Calculated properties

Calculations on a nanosheet of MoTe2 (+6% in-plane biaxial strain) with HSE06 hybrid DFT yield an EA of 4.42 eV.
Calculations on a sheet of Sn2S3Se with HSE06@PBE (remark: doubtful) yield an EA of 4.94 eV.